DFT results

Crystal	Space group	Case	Functional	Remark	Result	lab value
potassium sodium selenide KNaSe	F4̄3m	Sb substituting for Se (Sb_Se), 1 out of 8	PET-OMat-S (machine-learned potential)	-	substitution energy 2.87 eV	-
(0 0 1) B1 PbSe surface	-	9.3-Å-thick slab	PBEsol	-	surface energy 0.29 J/m2	-
(1 1 0) β-Sn surface	-	8.4-Å-thick slab	WC	doubtful: it includes the strain energy of another functional's geometry	surface energy 0.68 J/m2	Sn (I41/amd): mean surface energy 0.68 J/m² (solid at melting point)
indium gallium nitride InGaN₂	P3m1	(112̄0) surface, 8.4-Å-thick slab	PBEsol	-	mean distance to the nearest neighbour 1.958 Å; distance between the film's outermost nuclei 7.058 Å; shortest distance between two atoms 1.849 Å	-
In₃Ga₃SbAs₅	Cm	-	r²SCAN	-	volume 26.6 Å³/atom	-
BiSbTe₃	R3m	freestanding sheet, number of layers: 2	HSE06	doubtful	electron affinity 4.42 eV	-
Fe-Co-Ir-In compound Fe₃CoIr₃In	Pmmm	-	PBEsol	-	density of states within about 0.4 eV of the Fermi level 0.961 states/eV per atom; spin polarisation near the Fermi level -32.51 %; largest spin moment on one atom 2.942 μB; energy of mixing from Fe3Ir4In and Fe3Co4In in the Pmmm structure -10.29 meV/atom	-
RuCoAl2	I4/mmm	Pt substituting for Ru, 25% Pt	PBE	doubtful	density of states within about 0.4 eV of the Fermi level 0.321 states/eV per atom	-
B20 NiSi	P2₁3	-	PBE	doubtful: it includes the strain energy of another functional's geometry	formation energy -0.38 eV/atom	NiSi (Pnma): formation enthalpy -20.6 kcal/mol (298 K)
LaAlO3	I4/mcm	-	PBEsol	doubtful: it includes the strain energy of another functional's geometry	formation energy -3.41 eV/atom	La2Al2O6 (R-3c): formation enthalpy -3588 kJ/mol (298 K)
NaLiTaNbO₆	R3	-	LDA	doubtful: it includes the strain energy of another functional's geometry	energy of mixing from Li2TaNbO6 and Na2TaNbO6 in the R3 structure 18.24 meV/atom	-
MoGeSi	I4mm	Re substituting for Mo (Re_Mo), 1 out of 9	PBEsol	-	substitution energy 0.72 eV	-
AlSb	F-43m	-	RPBE	-	theoretical widest gap near the Fermi level 1.219 eV; theoretical gap between filled and empty levels 1.219 eV	band gap 1.6 eV (sphalerite, 298 K)
yttrium scandium aluminum nitride YScAlN₃	P3m1	O substituting for N (O_N) (next to 3 Al and 3 Sc), 1 out of 12	PBEsol	doubtful: it includes the strain energy of another functional's geometry	substitution energy -2.84 eV	-
GaAl3P3As	Pmm2	neutral Al-on-P antisite (site 3 of 3), 32-atom cell	PBEsol	doubtful: the moment doesn't fit the electron count, so bands are partly filled on this k-mesh	net spin moment of the cell 1.19 μB; largest spin moment on one atom 0.119 μB	-
(112̄0) alpha-GeTe surface	R3m	8.4-Å-thick slab	r²SCAN	-	ionization potential 4.90 eV	-
(1 1 0) 3C-SiC surface	F4̄3m	6.2-Å-thick slab passivated with hydrogen	r²SCAN	-	electron affinity 2.48 eV	-
Li-Mg compound LiMg₂	R32	(101̄0) surface, 4.7-Å-thick slab	PBE	doubtful	density of states within about 0.2 eV of the Fermi level 0.473 states/eV per atom	-
SnSiO₄	Pmmm	-	SevenNet-0+D3(BJ) (machine-learned potential)	-	volume 10.2 Å³/atom	-
Al₄PAs₂Sb	R3m	-	PBE	-	formation energy -0.40 eV/atom	-
(1 0 0) rutile VO₂ surface	P4₂/mnm	4.5-Å-thick slab	PBE	-	density of states within about 0.2 eV of the Fermi level 0.411 states/eV per atom; spin polarisation near the Fermi level 99.96 %; largest spin moment on one atom 1.047 μB	-
V2MoO8	Cm	-	rVV10	-	mean spacing of the layers 4.225 Å	-
hafnium tin sulfide HfSnS₄	I4₁/a	-	PBE	-	lattice constant a 6.196 Å; lattice constant c 13.25 Å; density 5.557 g/cm³; mean distance to the nearest neighbour 2.495 Å; shortest distance between two atoms 2.476 Å	-
Ti₂CN	R3̄m	Mo substituting for Ti (Mo_Ti), 1 out of 14	PBEsol	-	lattice constant a 3.003 Å; lattice constant c 14.77 Å; mean distance from the doped site to its 6 nearest neighbours 2.150 Å; change in volume per atom 0.253 %	-